compound & space group & system & functional & theoretical energy band gap [eV] \\
\hline
NaAgN2O4 & Fdd2 & (100) surface, 3.8 Å film & PBEsol & 2.29 \\